- Mg2CdZnTe4 (P3m1), neutral Li interstitial, 32-atom cell, from the pure elements: PET-OMat-S (machine-learned potential) formation energy -0.3 eV